First-principles data

HfGe2O6 in C2/c was studied in DFT (r2SCAN), where its ionisation energy of a hydrogen-like donor equals 164.1 meV, its aB* of a hydrogen-like donor equals 5.6 Å and its static dielectric constant for point-charge screening equals 8.1. Within DFT (r2SCAN), WTa27ZnSi8N40 in R3m is found to have an E_f of -1.23 eV atom⁻¹. Within DFT (r2SCAN), LuPuO4 in C2/m is found to have an E_f of -3.46 eV atom⁻¹. Zn4Ni5Si2 in Immm was studied in DFT (r2SCAN), where its net spin moment equals 0.00 μB/atom. Within r2SCAN+rVV10, Cs2Te2 in Cmmm is found to have an E_f of -1.08 eV atom⁻¹. CuCa3Sr3Li8P3N12 in P2_1 was studied in r2SCAN+U ΔSCF, scaled to measurement, where its est. first 4f-to-5d transition energy of Ce(III) in absorption equals 1.58 eV. Within r2SCAN+U, Cu8SrBa16Te7O48 in P4/mmm is found to have a G-modulus of 49 GPa and a Young modulus of 128 GPa. Within DFT (r2SCAN), a (02-21)-oriented CuNiSb2 surface in P-3m1 (NSP calculation) is found to have a workfunction of 4.62 eV. Within band alignment (HSE06, as a correction to r2SCAN+rVV10), the (210) surface of Mg4CdTe5 in I-4 (against: water) is found to have a height of the HSE06 conduction band edge above the water reduction level at pH 7 of 0.71 eV, a VBM offset below the O₂/H₂O redox level at pH 7 (HSE06) of 1.02 eV and a HSE06 limiting driving force for water splitting at pH 7 on the most stable surface of 0.71 eV. Within DFT (r2SCAN), AlCuLu2 in P4/mmm is found to have a G-modulus of 47 GPa and a Young modulus of 117 GPa. Within hybrid DFT (HSE06), TaCuAg2S4 in P-42m is found to have an atomic volume of 26.4 Å³ per atom. Within DFT (r2SCAN), Na2Se2O5 in P2_1/m is found to have an atomic volume of 15.2 Å³ per atom.